First-principles data

## CrCoNiPt (Pmmm)
LDA (VWN) results
remark: doubtful: it includes the strain energy of another functional's geometry
energy of mixing ΔE_mix (reference states: CrCoPt₂ and CrCoNi₂, both in space group P4/mmm): -3.655 meV atom⁻¹